- Zr$_{4}$TiGa (No. 123): r²SCAN lowest zone-centre optic mode frequency (negative when imaginary) 69.16 1/cm
- FePd3Al4 (P4/mmm): GGA-PBEsol single-crystal elastic constant C33 237.4 GPa, single-crystal elastic constant C44 99.67 GPa, ν (Hill average) 0.308, longitudinal wave velocity of the polycrystalline aggregate 6.115 km/s, transverse sound velocity v$_{t}$ of the polycrystalline aggregate 3.222 km/s, Debye temperature (elastic) 451.8 K
- LaZnCu4 (F-43m): PET-OMat-S (machine-learned potential) V/N 15.9 Å³ per atom
- MgScAgNi (F-43m), on the lattice of MgScPdNi: SOGGA lowest zone-centre optic mode frequency (negative when imaginary) 117.6 1/cm